Calculated properties

RPBE//r2SCAN+rVV10 gives the removal of one surface atom as Al(g) on aluminum (110) surface, bare before adsorption, with 4.4 × 10¹⁴ O atoms/cm² adsorbed (in-plane supercell area: 0.90 nm2) (remark: not checked against measurements; a rebuilt layer, which a real surface needn't reach; an upper bound) a removal energy (at the easiest site found, with any ligands taken from the surface) of 3.55 eV.

rev-vdW-DF2//r2SCAN+rVV10 predicts that the removal of one surface atom as HfF4(g) on initially bare amorphous HfO2, after replacing 7.5 O per nm² by 2 F each (1.20 nm² cell) (remark: not checked against measurements; a rebuilt layer, which a real surface needn't reach; an upper bound; one patch of a glass that a learned potential made; the slab may be too thin) has a removal energy (at the easiest site found, with any ligands taken from the surface) of 2.68 eV.

rev-vdW-DF2//r2SCAN+rVV10 predicts that the removal of one surface atom as MgF2(g) on HF-covered MgO(100) (2.8 HF/nm², initially bare) (in-plane supercell area: 1.41 nm2) (remark: not checked against measurements; a rebuilt layer, which a real surface needn't reach; an upper bound) has a removal energy (at the easiest site found, with any ligands taken from the surface) of 3.78 eV.

rev-vdW-DF2//r2SCAN+rVV10 gives the removal of one surface atom as Ni(g) on initially bare NiAl(110), after adsorbing 13.0 S per nm² (0.92 nm² cell) (remark: not checked against measurements; a rebuilt layer, which a real surface needn't reach; an upper bound; r2SCAN+rVV10's magnetism here may be an artefact) a removal energy (at the easiest site found, with any ligands taken from the surface) of 5.09 eV.

r2SCAN+rVV10 gives the removal of one surface atom as Ru(g) on initially bare RuAl(110), after adsorbing 16.0 F per nm² (1.00 nm² cell) (remark: not checked against measurements; a rebuilt layer, which a real surface needn't reach; an upper bound; r2SCAN+rVV10's magnetism here may be an artefact) a removal energy (at the easiest site found, with any ligands taken from the surface) of 6.74 eV.

RPBE//r2SCAN+rVV10 gives the removal of one surface atom as SiH2Cl(g) on 4H-SiC(0001), with one H on each top Si atom, after adsorbing 3.1 HCl per nm² (0.98 nm² cell) (remark: not checked against measurements; a rebuilt layer, which a real surface needn't reach; an upper bound; on the hexagonally stacked one of this polytype's two terraces) a removal energy (at the easiest site found, with any ligands taken from the surface) of 2.14 eV.

HSE06//r2SCAN+rVV10 predicts that the removal of one surface atom as SiF4(g) on rearranged form of amorphous Si3N4 with NH2 and NH, after replacing 3.4 NH2 per nm² by F (1.16 nm² cell) (remark: not checked against measurements; an upper bound; one patch of a glass that a learned potential made) has a removal energy (at the easiest site found, with any ligands taken from the surface) of 10.25 eV.

rev-vdW-DF2//r2SCAN+rVV10 gives the removal of one surface atom as SiF2(g) on F adsorbed on clean Si(100)-p(2×2) with tilted dimers, 1.7 atoms/nm² (in-plane supercell area: 1.18 nm2) (remark: not checked against measurements; an upper bound) a removal energy (at the easiest site found, with any ligands taken from the surface) of 4.10 eV.

r2SCAN+rVV10 gives the removal of one surface atom as Cu(g) on initially bare Cu(110), after adsorbing 16.7 Br per nm² (0.72 nm² cell) (remark: not checked against measurements; a rebuilt layer, which a real surface needn't reach; an upper bound) a removal energy (at the easiest site found, with any ligands taken from the surface) of 5.02 eV.

r2SCAN+rVV10 predicts that the removal of one surface atom as PtCl4(g) on platinum (111) surface, bare before adsorption, with 7.5 × 10¹⁴ Cl atoms/cm² adsorbed (in-plane supercell area: 0.80 nm2) (remark: not checked against measurements; an upper bound) has a removal energy (at the easiest site found, with any ligands taken from the surface) of 5.87 eV.

r2SCAN+rVV10 gives the removal of one surface atom as TiBr4(g) on Br-substituted rutile TiO₂(110) (initially bare, 5.2 O/nm² replaced, 2 Br per O) (in-plane supercell area: 1.15 nm2) (remark: not checked against measurements; a rebuilt layer, which a real surface needn't reach; an upper bound; sensitive to the slab's thickness) a removal energy (at the easiest site found, with any ligands taken from the surface) of 1.96 eV.

HSE06//r2SCAN+rVV10 gives the removal of one surface atom as SiH2(g) on Si₀.₅Ge₀.₅(100)-(2×1) bearing one H on each dimer atom, following adsorption of 0.8 HCl per square nanometre (in-plane supercell area: 1.23 nm2) (remark: not checked against measurements; a rebuilt layer, which a real surface needn't reach; an upper bound; one random arrangement of the alloy) a removal energy (at the easiest site found, with any ligands taken from the surface) of 4.67 eV.

HSE06//r2SCAN+rVV10 predicts that the removal of one surface atom as GeH3(g) on initially bare Ge(100), with buckled dimers (p(2×2)), after adsorbing 12.5 H per nm² (1.28 nm² cell) (remark: not checked against measurements; a rebuilt layer, which a real surface needn't reach; an upper bound) has a removal energy (at the easiest site found, with any ligands taken from the surface) of 2.57 eV.

RPBE//r2SCAN+rVV10 gives the removal of one surface atom as SiCl4(g) on hydroxylated α-quartz SiO₂(0001) (9.7 geminal silanols/nm²) after adsorption of 5.6 HCl/nm² (in-plane supercell area: 1.44 nm2) (remark: not checked against measurements; an upper bound) a removal energy (at the easiest site found, with any ligands taken from the surface) of 1.87 eV.

RPBE//r2SCAN+rVV10 predicts that the removal of one surface atom as H2O(g) on otherwise bare In₂O₃(111) slab in the bixbyite structure carrying 1.7 adsorbed HCl per nm² (in-plane supercell area: 1.78 nm2) (remark: not checked against measurements; an upper bound) has a removal energy (at the easiest site found, with any ligands taken from the surface) of 1.83 eV.

RPBE//r2SCAN+rVV10 gives the removal of one surface atom as H2O(g) on structurally rearranged OH-functionalized amorphous Al₂O₃ that has adsorbed 0.9 HCl molecules per square nanometer (in-plane supercell area: 1.11 nm2) (remark: not checked against measurements; a rebuilt layer, which a real surface needn't reach; an upper bound; one patch of a glass that a learned potential made) a removal energy (at the easiest site found, with any ligands taken from the surface) of 0.62 eV.

RPBE//r2SCAN+rVV10 predicts that the removal of one surface atom as Ag(g) on silver (100) surface, bare before adsorption, with 6.0 × 10¹⁴ Cl atoms/cm² adsorbed (in-plane supercell area: 1.33 nm2) (remark: not checked against measurements; an upper bound) has a removal energy (at the easiest site found, with any ligands taken from the surface) of 2.18 eV.

rev-vdW-DF2//r2SCAN+rVV10 predicts that the removal of one surface atom as Ru(g) on Ru(0001), with a quarter layer of O in hcp hollows (2×2) (in-plane supercell area: 1.01 nm2) (remark: not checked against measurements; an upper bound) has a removal energy (at the easiest site found, with any ligands taken from the surface) of 8.07 eV.

HSE06//r2SCAN+rVV10 predicts that the removal of one surface atom as H2O(g) on restructured bare (010) surface of β-Ga₂O₃ following adsorption of 7.3 molecules of HCl per square nanometer (in-plane supercell area: 1.37 nm2) (remark: not checked against measurements; a rebuilt layer, which a real surface needn't reach; an upper bound) has a removal energy (at the easiest site found, with any ligands taken from the surface) of 1.07 eV.

r2SCAN+rVV10 gives the removal of one surface atom as In(g) on initially bare InP(110), after adsorbing 4.1 F per nm² (1.47 nm² cell) (remark: not checked against measurements; a rebuilt layer, which a real surface needn't reach; an upper bound) a removal energy (at the easiest site found, with any ligands taken from the surface) of 5.21 eV.

r2SCAN+rVV10 predicts that the removal of one surface atom as H2O(g) on HF/m-ZrO₂(1̄11) at a coverage of 6.8 HF per nm², starting from the clean surface (in-plane supercell area: 1.33 nm2) (remark: not checked against measurements; a rebuilt layer, which a real surface needn't reach; an upper bound) has a removal energy (at the easiest site found, with any ligands taken from the surface) of 1.49 eV.

r2SCAN+rVV10 gives the removal of one surface atom as NH3(g) on initially bare AlN(10-10), after adsorbing 19.4 H per nm² (0.93 nm² cell) (remark: not checked against measurements; a rebuilt layer, which a real surface needn't reach; an upper bound) a removal energy (at the easiest site found, with any ligands taken from the surface) of 1.01 eV.

RPBE//r2SCAN+rVV10 gives the removal of one surface atom as Ir(g) on Ir(111), with a quarter layer of O in fcc hollows (2×2) (1.02 nm² cell) (remark: not checked against measurements; an upper bound) a removal energy (at the easiest site found, with any ligands taken from the surface) of 7.22 eV.

r2SCAN+rVV10 gives the removal of one surface atom as InF3(g) on initially bare amorphous InGaZnO₄ surface at an adsorbed HF coverage of 7.7 nm⁻² (in-plane supercell area: 1.16 nm2) (remark: not checked against measurements; a rebuilt layer, which a real surface needn't reach; an upper bound; one patch of a glass that a learned potential made) a removal energy (at the easiest site found, with any ligands taken from the surface) of 5.25 eV.

rev-vdW-DF2//r2SCAN+rVV10 gives the removal of one surface atom as Mo(g) on initially bare Mo(100), after adsorbing 15.2 N per nm² (0.79 nm² cell) (remark: not checked against measurements; a rebuilt layer, which a real surface needn't reach; an upper bound; r2SCAN+rVV10's magnetism here may be an artefact) a removal energy (at the easiest site found, with any ligands taken from the surface) of 6.66 eV.